Calculated properties

Task: estimate the LDA result for Ba2NiCu intermetallic (No. 38) (in the Ba2PtCu lattice).
Answer: near-Fermi-level density of states (DOS, window half-width ≈ 0.2 eV) 0.803 states/eV per atom and average band velocity magnitude at EF 3.321 10⁵ m/s

Q: What does HSE12 give for the cobalt aluminum silicide Co3Al2Si (No. 123)?
A: The near-Fermi-level density of states (DOS, window half-width ≈ 0.2 eV) is 0.247 states/eV per atom, the spin polarisation near the Fermi level is -7.81 % and the largest atomic spin magnetic moment is 1.121 μB.